{"compound": "GaGeSe", "space_group": "R-3m", "method": "an estimate of the branch point (r2SCAN+rVV10)", "EBP − E_VBM [eV]": -0.14}